Relaxed structures from a DFT study of interstitial C in Ga3AlP4 (P-43m)

They can include metastable forms and reference structures, such as a clean host or a free molecule. Learned potentials proposed many of the starting structures, and made any amorphous part.

A periodic cell (Al12CGa36P48, charge +1, atomic moments summing to 0.5 μB), relaxed in r2SCAN with forces of up to 0.15 eV/Å left:
97
Lattice="5.4595 10.9189 5.4595 5.4595 5.4595 -10.9189 -5.4595 10.9189 -5.4595" pbc="T T T"
Ga 2.636 16.25 -13.664
P 1.313 14.952 -12.257
P 4.063 23.321 -12.264
P 3.964 17.482 -12.154
Al 0.005 10.934 -10.926
Ga 2.73 13.618 -10.909
Al -0.005 16.369 -10.907
Ga 2.737 19.124 -10.921
Al 5.389 21.963 -10.889
Al 5.471 16.255 -10.835
P 4.098 9.55 -9.555
P 6.798 12.31 -9.559
P 1.386 17.729 -9.563
P 4.093 20.498 -9.574
P 1.363 12.278 -9.543
P -1.368 15.008 -9.547
P 4.073 14.955 -9.496
P 6.819 23.23 -9.542
Ga 2.724 5.477 -8.187
Ga 5.461 8.194 -8.181
Ga 2.737 10.913 -8.189
Ga -2.725 10.964 -8.171
Ga 0.007 13.653 -8.184
Ga 2.737 16.381 -8.174
Ga 0.039 19.086 -8.194
Ga 5.45 19.128 -8.2
Ga 2.71 21.865 -8.21
Ga 5.416 24.559 -8.188
Ga 8.144 11.046 -8.131
Ga 5.448 13.631 -8.145
P 1.39 9.499 -6.867
P 4.107 6.816 -6.822
P 6.844 9.565 -6.836
P -1.33 12.299 -6.783
P 4.088 12.268 -6.795
P 1.353 15.026 -6.807
P 6.799 15.064 -6.847
P 4.08 17.784 -6.827
P 1.342 20.522 -6.849
P 6.819 20.482 -6.833
P 4.074 23.197 -6.826
Ga 2.738 8.159 -5.459
Al -0.01 10.799 -5.531
Al 5.479 10.916 -5.451
Ga 2.723 13.665 -5.451
Al 5.434 16.399 -5.475
Al 0.063 16.497 -5.492
Ga 8.183 19.116 -5.466
Ga 2.745 19.205 -5.486
Ga 8.162 13.743 -5.446
Ga -2.6 13.675 -5.327
P 1.496 12.027 -4.211
P 1.361 6.8 -4.095
P -1.372 9.518 -4.095
P 4.154 9.494 -4.115
P -4.063 12.299 -4.067
P 6.817 12.326 -4.113
P 4.071 15.038 -4.093
P 9.561 15.06 -4.087
P 6.818 17.738 -4.118
P 1.384 17.866 -4.127
P 4.104 20.523 -4.085
P -1.206 15.265 -3.925
Ga 2.769 16.517 -2.797
Ga 5.466 19.107 -2.77
Ga -0.003 2.75 -2.732
Ga 2.733 5.449 -2.72
Ga 0 8.155 -2.728
Ga 2.83 10.792 -2.708
Ga 0.008 12.806 -2.713
Ga 5.449 13.669 -2.737
C -0.012 14.7 -2.733
Ga -0.002 19.18 -2.73
P 1.192 15.277 -1.551
P -1.36 6.799 -1.363
P 4.093 6.842 -1.38
P 1.37 9.52 -1.363
P 4.061 12.308 -1.392
P 6.818 15.023 -1.371
P 4.115 17.778 -1.367
P 1.373 20.512 -1.358
P 1.425 4.083 -1.306
Ga 2.593 13.685 -0.137
Al 0.013 0.04 0.001
Al 0.011 5.444 0.006
Ga 2.741 8.186 0.013
Al 5.441 10.961 -0.005
Ga 8.183 13.656 -0.004
Al 5.445 16.373 -0.011
Ga 2.716 19.108 -0.013
P 1.326 12.309 1.322
P 4.028 15.011 1.3
P 4.081 9.594 1.352
P 6.819 12.306 1.366
Ga 2.719 10.966 2.706
Ga 2.721 16.377 2.718
P 4.094 12.305 4.088

A periodic cell (Al6CGa18P24, charge +1, atomic moments summing to 0.5 μB), relaxed in r2SCAN with forces of up to 0.28 eV/Å left:
49
Lattice="-5.4595 -5.4595 5.4595 -5.4595 5.4595 5.4595 -5.4595 0 -10.9189" pbc="T T T"
P -6.888 1.354 -6.811
P -9.627 4.169 -6.713
Ga -7.935 -2.462 -5.614
Al -5.371 0.092 -5.512
Ga -8.23 2.744 -5.452
C -10.428 -4.114 -4.079
P -8.775 -4.074 -4.077
P -6.683 -1.245 -4.105
P -9.553 1.349 -4.097
Ga -11.131 -2.711 -2.794
Ga -10.899 2.728 -2.764
Ga -8.173 -0.002 -2.746
Ga -2.724 -0.029 -2.738
Ga -5.38 2.643 -2.733
P -9.559 -1.436 -1.472
P -4.094 -1.366 -1.359
P -12.239 1.349 -1.374
P -6.811 1.35 -1.373
P -9.528 4.089 -1.391
Ga -8.161 -2.717 -0.041
Al -10.853 -0.042 -0.042
Al -5.455 0.008 0.016
Ga -8.168 2.714 -0.003
Al -0.219 0.015 0.106
P -9.463 -4.095 1.334
P -12.15 -1.49 1.31
P -9.53 1.341 1.336
P -6.822 -1.363 1.355
P -1.471 -1.441 1.416
P -4.116 1.389 1.397
P -6.82 4.079 1.371
Ga -5.505 -2.745 2.745
Ga -8.188 -0.016 2.725
Ga -2.793 -0.011 2.744
Ga -10.862 2.731 2.69
Ga -13.343 -0.26 2.849
Ga -5.47 2.755 2.784
P -6.892 -4.08 4.097
P -9.572 -1.366 4.083
P -4.156 -1.363 4.127
P -12.205 1.377 4.095
P -6.85 1.364 4.099
Ga -8.238 -2.711 5.466
Al -10.903 -0.023 5.491
Al -5.509 0.02 5.489
Ga -8.244 2.683 5.463
P -6.946 -1.281 6.83
P -9.602 1.366 6.861
Ga -8.277 0.04 8.256

A periodic cell (Al6CGa18P24, atomic moments summing to 1 μB), relaxed in r2SCAN:
49
Lattice="-5.4595 -5.4595 5.4595 -5.4595 5.4595 5.4595 -5.4595 0 -10.9189" pbc="T T T"
P -6.831 1.284 -6.922
Ga -8.328 2.498 -5.612
Al -10.91 -5.408 -5.461
Ga -8.217 -2.664 -5.493
Al -5.435 -0.021 -5.512
P -9.63 -3.951 -4.109
P -6.839 -1.325 -4.109
P -9.631 1.3 -4.094
P -4.023 1.278 -4.114
Ga -10.9 2.803 -2.79
Ga -5.46 -2.665 -2.731
Ga -10.988 -2.647 -2.708
Ga -8.242 -0.023 -2.703
Ga -2.671 -0.033 -2.735
Ga -5.333 2.501 -2.623
P -9.469 4.161 -1.473
P -14.996 -1.337 -1.356
P -4.089 -1.325 -1.365
P -12.302 1.492 -1.439
P -6.834 -3.955 -1.31
P -9.676 -1.287 -1.27
P -6.852 1.308 -1.316
Ga -8.24 -2.65 0.041
Al -5.468 -0.015 0.033
Ga -8.152 2.81 -0.04
Al -11.005 0.256 0.06
P -12.142 -2.028 1.192
P -4.099 1.38 1.344
P -6.768 4.11 1.347
P -6.846 -1.338 1.398
C -12.315 -0.355 1.379
P -9.508 1.497 1.357
Ga -2.738 -0.037 2.643
Ga -5.474 -2.714 2.726
Ga -8.214 0.05 2.701
Ga -13.633 0.27 2.691
Ga -5.436 2.746 2.724
P -6.827 -4.074 4.085
P -9.59 -1.338 4.055
P -4.121 -1.32 4.059
P -6.837 1.39 4.07
Ga -8.219 -2.706 5.432
Al -5.524 -0.012 5.433
Al -10.939 0.053 5.431
Ga -8.201 2.737 5.428
P -6.82 4.106 6.747
P -6.89 -1.334 6.813
P -9.569 1.393 6.807
Ga -8.197 0.055 8.182

A periodic cell (Al6CGa18P24, charge +2), relaxed in HSE06:
49
Lattice="-5.4595 -5.4595 5.4595 -5.4595 5.4595 5.4595 -5.4595 0 -10.9189" pbc="T T T"
P -6.81 1.317 -6.91
P -9.621 -1.41 -6.752
Ga -8.024 -2.678 -5.571
Al -5.454 -0.002 -5.505
Ga -7.999 2.676 -5.413
P -9.326 -4.289 -4.293
P -9.513 1.385 -4.156
P -6.795 -1.354 -4.106
Ga -10.898 -2.868 -2.891
Ga -8.179 0.001 -2.755
Ga -2.88 -0.016 -2.792
Ga -13.496 0.077 -2.774
Ga -10.813 2.773 -2.785
Ga -5.429 2.698 -2.701
P -9.545 -1.453 -1.496
P -6.81 -4.058 -1.362
P -12.144 1.386 -1.41
P -6.834 1.362 -1.366
P -9.509 4.124 -1.385
P -4.158 -1.342 -1.318
P -14.829 -1.199 -1.169
Al -10.825 -0.044 -0.07
Ga -8.199 -2.716 -0.022
C -15.352 -0.005 0
Al -0.873 0.002 0.001
Ga -8.181 2.719 0.009
Al -5.508 0.046 0.062
P -9.605 -4.073 1.302
P -12.155 -1.376 1.346
P -9.552 1.355 1.343
P -6.848 -1.368 1.382
P -6.872 4.122 1.403
P -1.611 -1.498 1.513
P -4.196 1.466 1.482
Ga -5.488 -2.732 2.744
Ga -8.193 0.022 2.732
Ga -10.903 2.729 2.718
Ga -13.468 -0.092 2.769
Ga -2.892 0.019 2.804
Ga -5.542 2.873 2.892
P -7.108 -3.951 3.984
P -9.618 -1.298 4.087
P -6.865 1.384 4.157
Ga -8.356 -2.642 5.5
Al -10.982 -0.003 5.481
Al -5.484 0.019 5.484
Ga -8.344 2.651 5.476
P -6.828 -1.41 6.798
P -9.623 1.286 6.897

A periodic cell (Al6CGa18P24, charge +1, net moment 1 μB), relaxed in HSE06 with forces of up to 0.22 eV/Å left:
49
Lattice="-5.4595 -5.4595 5.4595 -5.4595 5.4595 5.4595 -5.4595 0 -10.9189" pbc="T T T"
P -6.77 1.375 -6.912
Ga -8.198 2.648 -5.563
Ga -8.152 -2.547 -5.51
Al -5.388 0.098 -5.494
Al -10.774 -5.4 -5.308
P -6.783 -1.217 -4.136
P -9.564 1.382 -4.115
P -12.248 4.116 -4.093
P -9.38 -3.803 -3.918
Ga -5.407 -2.534 -2.765
C -8.194 -4.35 -2.72
Ga -10.97 -2.535 -2.7
Ga -2.614 0.043 -2.677
Ga -8.188 0.061 -2.731
Ga -11.018 2.631 -2.742
Ga -5.36 2.636 -2.722
P -6.993 -3.801 -1.539
P -12.413 1.364 -1.356
P -15.016 -1.324 -1.338
P -4.049 -1.266 -1.34
P -9.592 -1.219 -1.326
P -6.81 1.382 -1.349
P -9.686 3.865 -1.239
Ga -8.221 -2.545 0.049
Al -10.985 0.1 0.031
Al -5.442 0.054 0.027
Ga -8.176 2.646 0.099
P -12.154 -1.586 1.238
P -6.821 4.136 1.334
P -9.423 -4.094 1.354
P -6.807 -1.28 1.411
P -4.085 1.425 1.371
P -9.605 1.377 1.451
Ga -5.458 -2.695 2.73
Ga -13.654 -0.794 2.729
Ga -2.71 0.031 2.678
Ga -5.459 2.787 2.727
Ga -8.206 0.031 2.78
P -9.587 -1.342 4.093
P -4.107 -1.281 4.05
P -6.83 1.425 4.085
P -6.717 -4.055 4.198
Al -11.061 0.062 5.307
Al -5.475 0.053 5.431
Ga -8.184 2.775 5.45
Ga -8.191 -2.685 5.464
P -9.659 1.409 6.719
P -6.869 -1.264 6.797
Ga -8.305 0.044 8.133

A periodic cell (Al6CGa18P24, net moment 2 μB), relaxed in HSE06:
49
Lattice="-5.4595 -5.4595 5.4595 -5.4595 5.4595 5.4595 -5.4595 0 -10.9189" pbc="T T T"
P -6.888 1.301 -6.87
P -9.54 -1.417 -6.837
P -9.532 4.045 -6.841
Ga -8.173 -2.817 -5.525
Al -5.526 -0.007 -5.473
Ga -8.182 2.675 -5.465
Al -10.904 5.392 -5.467
Al -10.839 -0.045 -5.424
P -6.79 -1.504 -4.172
P -9.548 -4.143 -4.129
P -4.119 1.308 -4.082
P -12.258 4.041 -4.102
P -9.445 1.282 -4.019
Ga -10.96 -2.829 -2.764
Ga -13.615 -0.068 -2.75
Ga -8.143 -0.277 -2.713
Ga -2.729 0.006 -2.665
Ga -10.877 2.683 -2.749
P -9.61 -1.515 -1.375
P -4.013 -1.495 -1.386
C -6.838 0.351 -1.393
P -12.25 1.314 -1.424
P -9.598 4.149 -1.389
P -6.629 2.022 -1.21
Al -5.514 -0.259 -0.09
Al -10.875 -0.016 -0.076
Ga -8.197 -2.805 0.009
Ga -8.301 2.944 0.129
P -4.18 1.279 1.246
P -12.28 -1.323 1.279
P -9.484 1.307 1.32
P -6.816 -1.49 1.408
P -6.797 4.167 1.431
Ga -10.75 -2.515 2.576
Ga -2.783 -0.052 2.656
Ga -13.631 -0.008 2.708
Ga -8.066 0.012 2.718
Ga -10.868 2.65 2.691
Ga -5.427 2.691 2.69
Ga -5.437 -2.812 2.756
P -6.807 -4.132 4.137
P -9.454 -1.288 4.081
P -12.265 1.338 4.079
P -6.714 1.328 4.108
Ga -8.203 -2.77 5.444
Al -10.895 -0.003 5.448
Ga -8.122 2.642 5.461
P -6.811 -1.42 6.795
P -9.52 1.314 6.829

A periodic cell (Al6CGa18P24, charge -1, net moment 1 μB), relaxed in HSE06 with forces of up to 0.19 eV/Å left:
49
Lattice="-5.4595 -5.4595 5.4595 -5.4595 5.4595 5.4595 -5.4595 0 -10.9189" pbc="T T T"
P -6.839 1.302 -6.904
Al -10.907 -5.398 -5.451
Ga -8.213 -2.688 -5.478
Al -5.424 -0.008 -5.52
Ga -8.283 2.533 -5.51
P -9.65 -3.941 -4.083
P -6.815 -1.328 -4.134
P -9.646 1.294 -4.091
P -4.034 1.296 -4.106
Ga -10.907 2.795 -2.783
Ga -5.472 -2.687 -2.735
Ga -10.993 -2.618 -2.681
Ga -8.211 -0.019 -2.736
Ga -2.687 -0.024 -2.738
Ga -5.431 2.541 -2.68
P -9.476 4.149 -1.463
P -4.104 -1.328 -1.365
P -12.302 1.479 -1.441
P -6.856 -3.95 -1.294
P -14.992 -1.345 -1.325
P -9.639 -1.232 -1.312
P -6.854 1.31 -1.315
Ga -8.271 -2.626 0.033
Al -5.48 -0.011 0.033
Ga -8.149 2.805 -0.031
Al -11.015 0.219 0.074
P -11.943 -1.957 0.983
P -6.856 -1.331 1.404
C -12.328 -0.299 1.391
P -4.108 1.374 1.353
P -9.505 1.491 1.352
P -6.764 4.117 1.357
Ga -5.487 -2.708 2.733
Ga -2.733 -0.027 2.664
Ga -8.226 0.053 2.712
Ga -13.636 0.24 2.69
Ga -5.43 2.756 2.743
P -9.617 -1.344 4.042
P -6.838 -4.074 4.096
P -4.12 -1.328 4.071
P -6.84 1.39 4.079
Ga -8.245 -2.698 5.431
Al -5.529 -0.016 5.441
Al -10.944 0.059 5.426
Ga -8.206 2.745 5.433
P -6.911 -1.331 6.814
P -9.581 1.4 6.811
P -6.823 4.113 6.752
Ga -8.215 0.053 8.195

A periodic cell (Al6CGa18P24, charge -2), relaxed in HSE06 with forces of up to 0.16 eV/Å left:
49
Lattice="-5.4595 -5.4595 5.4595 -5.4595 5.4595 5.4595 -5.4595 0 -10.9189" pbc="T T T"
P -6.836 1.287 -6.915
Ga -8.204 -2.702 -5.475
Al -5.416 -0.012 -5.526
Ga -8.253 2.514 -5.49
Al -10.88 -5.389 -5.45
P -9.656 -3.921 -4.069
P -6.817 -1.32 -4.133
P -9.654 1.276 -4.096
P -4.025 1.278 -4.105
Ga -10.896 2.807 -2.797
Ga -5.478 -2.701 -2.743
Ga -11.008 -2.607 -2.681
Ga -8.225 -0.026 -2.722
Ga -2.674 -0.031 -2.742
Ga -5.457 2.518 -2.705
P -12.28 1.496 -1.452
P -9.462 4.157 -1.471
P -4.105 -1.333 -1.372
P -6.869 -3.931 -1.282
P -14.972 -1.354 -1.313
P -9.664 -1.227 -1.293
P -6.851 1.289 -1.299
Ga -8.282 -2.617 0.045
Al -5.482 -0.025 0.042
Ga -8.133 2.816 -0.032
Al -11.052 0.215 0.103
P -11.984 -1.925 1.03
P -9.502 1.506 1.329
P -6.863 -1.332 1.42
C -12.333 -0.272 1.39
P -4.107 1.368 1.353
P -6.736 4.119 1.355
Ga -5.485 -2.71 2.734
Ga -2.721 -0.037 2.654
Ga -8.25 0.061 2.703
Ga -13.613 0.244 2.673
Ga -5.414 2.754 2.753
P -9.633 -1.353 4.025
P -6.831 -4.075 4.1
P -4.114 -1.332 4.073
P -6.845 1.386 4.073
Ga -8.259 -2.699 5.417
Al -5.535 -0.024 5.439
Al -10.943 0.068 5.406
Ga -8.203 2.744 5.428
P -6.81 4.115 6.729
P -6.931 -1.329 6.81
P -9.579 1.399 6.808
Ga -8.209 0.064 8.211

A periodic cell (Al6CGa18P24, charge +4), relaxed in HSE06:
49
Lattice="-5.4595 -5.4595 5.4595 -5.4595 5.4595 5.4595 -5.4595 0 -10.9189" pbc="T T T"
P -6.393 -0.89 -9.696
Ga -8.127 0.116 -8.182
P -9.46 -1.266 -6.839
P -6.795 1.411 -6.799
Ga -8.186 -2.681 -5.496
Al -10.853 0.048 -5.429
Al -5.507 0.002 -5.425
Ga -8.186 2.748 -5.413
C -11.035 -4.825 -4.853
P -9.612 -4.09 -4.102
P -6.865 -1.367 -4.06
P -12.233 -1.33 -4.103
P -9.529 1.403 -4.064
Ga -3.058 -0.216 -2.985
Ga -13.592 0.034 -2.742
Ga -8.185 0.03 -2.694
Ga -10.79 2.818 -2.704
Ga -10.961 -2.605 -2.621
P -4.198 -1.406 -1.379
P -12.27 1.449 -1.41
P -6.86 -4.117 -1.348
P -9.511 -1.334 -1.318
P -6.821 1.377 -1.317
P -9.523 4.131 -1.255
Ga -8.167 -2.732 0.02
Al -5.55 -0.074 0.019
Al -10.931 0.041 -0.018
Ga -8.193 2.693 0.059
P -4.008 1.224 1.203
P -9.615 -4.02 1.367
P -12.292 -1.317 1.367
P -9.559 1.344 1.384
P -6.822 -1.443 1.475
P -6.75 4.093 1.479
Ga -5.24 2.537 2.595
Ga -8.205 -0.011 2.732
Ga -11 2.645 2.682
Ga -10.958 -2.681 2.788
Ga -5.336 -2.687 2.84
Ga -13.678 -0.043 2.773
P -4.011 3.989 3.959
P -9.532 -1.359 4.135
P -6.738 1.382 4.063
Al -6.273 4.437 4.269
P -6.411 -4.142 4.572
Ga -8.381 2.531 5.242
Ga -8.187 -2.667 5.53
Al -10.917 0.023 5.481
P -9.54 1.38 6.873

A periodic cell (Al6CGa18P24, charge +3, net moment 1 μB), relaxed in HSE06 with forces of up to 0.13 eV/Å left:
49
Lattice="-5.4595 -5.4595 5.4595 -5.4595 5.4595 5.4595 -5.4595 0 -10.9189" pbc="T T T"
P -6.538 -0.938 -9.616
Ga -8.177 0.105 -8.14
P -9.492 -1.297 -6.81
P -6.764 1.38 -6.79
Ga -8.224 -2.745 -5.48
Al -10.876 0.046 -5.439
Al -5.475 -0.024 -5.396
Ga -8.146 2.709 -5.416
C -11.141 -4.913 -4.937
P -9.703 -4.126 -4.129
P -6.878 -1.396 -4.072
P -12.231 -1.345 -4.106
P -9.531 1.391 -4.071
Ga -2.891 -0.139 -2.828
Ga -13.573 0.05 -2.776
Ga -10.914 -2.665 -2.668
Ga -8.187 0.009 -2.695
Ga -10.803 2.82 -2.726
Ga -5.49 2.765 -2.685
P -6.874 -4.107 -1.382
P -4.176 -1.396 -1.374
P -12.269 1.448 -1.419
P -9.533 -1.343 -1.322
P -6.824 1.367 -1.327
P -9.52 4.124 -1.282
Ga -8.177 -2.731 0.017
Al -5.543 -0.08 0.016
Al -10.924 0.046 -0.024
Ga -8.174 2.716 0.046
P -4.04 1.234 1.231
P -9.565 -4.047 1.408
P -12.281 -1.325 1.355
P -9.551 1.361 1.375
P -6.742 4.108 1.424
P -6.828 -1.444 1.474
Ga -5.322 2.557 2.573
Ga -13.701 -0.035 2.717
Ga -8.197 0.009 2.735
Ga -10.977 2.671 2.694
Ga -5.354 -2.714 2.835
P -9.55 -1.338 4.114
P -6.761 1.397 4.073
Al -6.071 4.523 4.408
P -6.559 -4.103 4.532
Ga -8.25 2.698 5.337
Ga -8.236 -2.648 5.533
Al -10.908 0.06 5.453
P -9.511 1.418 6.851
P -9.397 -1.526 9.364

A periodic cell (Al6CGa18P24), relaxed in HSE06 with forces of up to 0.31 eV/Å left:
49
Lattice="-5.4595 -5.4595 5.4595 -5.4595 5.4595 5.4595 -5.4595 0 -10.9189" pbc="T T T"
P -6.839 1.313 -6.811
Ga -8.219 -2.762 -5.458
Ga -8.198 2.675 -5.459
Al -10.846 5.346 -5.456
Al -5.483 0.016 -5.384
P -9.59 -4.121 -4.088
P -12.237 -1.423 -4.105
P -6.879 -1.375 -4.085
P -9.585 1.342 -4.082
P -4.197 1.417 -3.947
Ga -10.934 -2.773 -2.69
Ga -5.547 -2.716 -2.678
Ga -8.29 -0.077 -2.708
Ga -2.771 -0.039 -2.745
Ga -10.937 2.714 -2.697
Ga -5.709 2.679 -2.552
P -14.923 -1.383 -1.396
P -4.119 -1.386 -1.35
P -12.314 1.341 -1.363
P -7.023 -3.965 -1.339
P -9.663 -1.375 -1.304
P -6.985 1.223 -1.272
P -9.601 4.09 -1.308
Al -5.482 -0.041 0.025
Ga -8.334 -2.672 0.113
Al -11.008 -0.029 0.06
Ga -8.275 2.686 0.052
P -4.067 1.341 1.324
P -6.864 4.091 1.32
P -12.372 -1.402 1.404
P -6.847 -1.379 1.43
P -9.646 1.341 1.443
Ga -5.365 2.827 2.646
Ga -5.403 -2.8 2.671
Ga -2.739 -0.038 2.725
Ga -8.013 0.225 2.712
Ga -13.709 -0.003 2.764
P -6.659 -4.298 4
C -10.481 -1.311 4.011
P -4.108 -1.405 4.077
P -6.665 1.503 4.078
P -8.853 -1.211 4.428
Al -11.125 0.029 5.276
Al -5.453 -0.02 5.439
Ga -8.184 2.705 5.442
Ga -7.909 -3.032 5.453
P -9.581 1.266 6.692
P -6.826 4.06 6.827
Ga -8.172 -0.02 8.118

A periodic cell (Al6CGa18P24), relaxed in HSE06 with forces of up to 0.23 eV/Å left:
49
Lattice="-5.4595 -5.4595 5.4595 -5.4595 5.4595 5.4595 -5.4595 0 -10.9189" pbc="T T T"
P -6.844 1.32 -6.812
Ga -8.214 -2.763 -5.451
Al -10.9 -0.028 -5.475
Ga -8.227 2.683 -5.486
Al -10.876 5.38 -5.461
Al -5.489 0.011 -5.389
P -9.591 -4.119 -4.083
P -6.866 -1.387 -4.074
P -9.576 1.339 -4.083
P -12.194 -1.406 -4.05
P -4.191 1.418 -3.971
Ga -10.903 -2.769 -2.661
Ga -5.528 -2.736 -2.677
Ga -8.264 -0.062 -2.706
Ga -2.787 -0.016 -2.718
Ga -10.935 2.717 -2.707
Ga -5.719 2.72 -2.636
P -14.959 -1.366 -1.401
P -12.305 1.352 -1.363
P -6.992 -4.009 -1.342
P -9.621 -1.369 -1.296
P -4.115 -1.39 -1.349
P -6.953 1.269 -1.296
P -9.603 4.086 -1.308
Al -10.994 -0.027 0.047
Al -5.463 -0.02 -0.004
Ga -8.297 -2.693 0.096
Ga -8.274 2.685 0.056
P -12.405 -1.387 1.347
P -6.796 -1.389 1.367
P -9.624 1.319 1.445
P -4.08 1.346 1.351
P -6.905 4.079 1.379
Ga -5.41 -2.799 2.67
Ga -2.735 -0.041 2.727
Ga -7.98 0.162 2.68
Ga -5.397 2.811 2.673
Ga -13.712 -0.014 2.755
P -6.723 -4.22 4.04
C -10.514 -1.324 3.999
P -4.099 -1.414 4.074
P -6.689 1.468 4.088
P -8.872 -1.219 4.357
Al -11.153 -0.036 5.328
Ga -8.194 2.691 5.445
Ga -7.925 -2.958 5.558
P -9.589 1.244 6.701
P -6.832 4.058 6.816
Ga -8.17 -0.016 8.136

A periodic cell (Al6CGa18P24, charge +2), relaxed in DD-RSH-CAM:
49
Lattice="-5.4595 -5.4595 5.4595 -5.4595 5.4595 5.4595 -5.4595 0 -10.9189" pbc="T T T"
P -6.806 1.311 -6.913
P -9.624 -1.411 -6.744
Ga -8.02 -2.68 -5.568
Al -5.455 -0.002 -5.507
Ga -7.995 2.676 -5.418
P -9.327 -4.295 -4.299
P -9.514 1.384 -4.163
P -6.791 -1.349 -4.105
Ga -10.898 -2.876 -2.899
Ga -8.182 0.003 -2.754
Ga -2.883 -0.017 -2.794
Ga -13.493 0.073 -2.772
Ga -10.809 2.776 -2.786
Ga -5.429 2.698 -2.7
P -9.55 -1.456 -1.501
P -6.807 -4.057 -1.357
P -12.137 1.384 -1.409
P -6.832 1.359 -1.362
P -9.51 4.13 -1.383
P -4.16 -1.337 -1.312
P -14.833 -1.193 -1.162
Al -10.822 -0.046 -0.074
Ga -8.2 -2.712 -0.023
C -15.358 -0.005 0
Al -0.878 0.002 0.002
Ga -8.181 2.719 0.008
Al -5.507 0.049 0.066
P -9.608 -4.073 1.296
P -12.15 -1.373 1.342
P -9.555 1.352 1.339
P -6.844 -1.366 1.381
P -6.869 4.123 1.401
P -1.613 -1.498 1.513
P -4.202 1.469 1.485
Ga -5.485 -2.733 2.744
Ga -8.191 0.024 2.732
Ga -10.901 2.731 2.719
Ga -13.465 -0.089 2.768
Ga -2.898 0.017 2.805
Ga -5.543 2.88 2.9
P -7.109 -3.951 3.984
P -9.621 -1.292 4.087
P -6.862 1.383 4.161
Ga -8.36 -2.641 5.501
Al -10.983 -0.003 5.482
Al -5.484 0.019 5.484
Ga -8.348 2.647 5.477
P -6.823 -1.41 6.793
P -9.625 1.277 6.899

A periodic cell (Al6CGa18P24, charge +1, net moment 1 μB), relaxed in DD-RSH-CAM with forces of up to 0.12 eV/Å left:
49
Lattice="-5.4595 -5.4595 5.4595 -5.4595 5.4595 5.4595 -5.4595 0 -10.9189" pbc="T T T"
P -6.765 1.371 -6.912
Ga -8.196 2.648 -5.566
Ga -8.152 -2.547 -5.509
Al -5.388 0.103 -5.492
Al -10.767 -5.401 -5.3
P -6.78 -1.213 -4.139
P -9.566 1.382 -4.117
P -12.244 4.117 -4.095
P -9.38 -3.804 -3.918
Ga -5.406 -2.533 -2.764
C -8.194 -4.355 -2.719
Ga -10.97 -2.533 -2.701
Ga -2.607 0.044 -2.67
Ga -8.188 0.062 -2.731
Ga -11.02 2.629 -2.74
Ga -5.358 2.634 -2.724
P -6.992 -3.803 -1.54
P -12.418 1.357 -1.355
P -15.018 -1.32 -1.334
P -4.051 -1.261 -1.335
P -9.596 -1.215 -1.323
P -6.808 1.382 -1.347
P -9.694 3.868 -1.23
Ga -8.221 -2.545 0.049
Al -10.986 0.104 0.029
Al -5.443 0.055 0.027
Ga -8.177 2.645 0.102
P -12.146 -1.583 1.23
P -6.819 4.141 1.33
P -9.418 -4.1 1.353
P -6.802 -1.278 1.409
P -4.088 1.423 1.37
P -9.609 1.372 1.452
Ga -5.458 -2.698 2.73
Ga -13.654 -0.801 2.729
Ga -2.711 0.029 2.677
Ga -5.459 2.791 2.727
Ga -8.205 0.029 2.781
P -9.592 -1.34 4.094
P -4.111 -1.279 4.052
P -6.827 1.424 4.086
P -6.706 -4.058 4.211
Al -11.068 0.061 5.299
Al -5.474 0.055 5.43
Ga -8.192 -2.685 5.464
Ga -8.183 2.775 5.45
P -9.669 1.405 6.706
P -6.867 -1.259 6.792
Ga -8.312 0.044 8.126

A periodic cell (Al6CGa18P24, net moment 2 μB), relaxed in DD-RSH-CAM with forces of up to 0.10 eV/Å left:
49
Lattice="-5.4595 -5.4595 5.4595 -5.4595 5.4595 5.4595 -5.4595 0 -10.9189" pbc="T T T"
P -6.89 1.299 -6.869
P -9.542 -1.413 -6.834
P -9.535 4.047 -6.838
Ga -8.174 -2.816 -5.525
Al -5.528 -0.005 -5.476
Ga -8.184 2.675 -5.465
Al -10.903 5.391 -5.466
Al -10.837 -0.045 -5.422
P -6.786 -1.5 -4.176
P -9.549 -4.145 -4.131
P -4.124 1.302 -4.084
P -12.255 4.045 -4.103
P -9.445 1.279 -4.019
Ga -10.961 -2.828 -2.765
Ga -13.616 -0.069 -2.75
Ga -8.143 -0.275 -2.712
Ga -2.729 0.007 -2.665
Ga -10.875 2.683 -2.75
P -9.614 -1.511 -1.37
P -4.015 -1.495 -1.385
C -6.835 0.347 -1.389
P -12.249 1.313 -1.423
P -9.603 4.153 -1.388
P -6.621 2.015 -1.203
Al -5.512 -0.262 -0.088
Al -10.877 -0.014 -0.077
Ga -8.199 -2.806 0.01
Ga -8.302 2.943 0.128
P -4.185 1.275 1.239
P -12.279 -1.32 1.275
P -9.486 1.301 1.316
P -6.816 -1.489 1.407
P -6.794 4.17 1.429
Ga -10.751 -2.515 2.575
Ga -2.786 -0.05 2.653
Ga -13.63 -0.008 2.709
Ga -8.064 0.015 2.72
Ga -10.867 2.649 2.689
Ga -5.425 2.691 2.687
Ga -5.436 -2.812 2.758
P -6.804 -4.134 4.143
P -9.457 -1.284 4.083
P -12.262 1.337 4.082
P -6.707 1.327 4.113
Ga -8.205 -2.769 5.445
Al -10.896 -0.002 5.448
Ga -8.121 2.642 5.462
P -6.808 -1.417 6.792
P -9.523 1.312 6.827
